Computed values

## Ta2NbVN4 (space group Pmm2), neutral Nb vacancy, 32-atom cell
PBEsol+DMFT results
largest local d moment surviving at long times in the paramagnet: 0.337 μB
largest instantaneous d-shell moment m_inst: 1.720 μB

## GaCoFeV (space group No. 216), Ge atom occupying a Ga lattice site (Ge_Ga), Ge doping level: 12.5%
PBEsol+DMFT results
largest local d moment surviving at long times in the paramagnet: 0.662 μB
largest instantaneous d-shell moment m_inst: 1.826 μB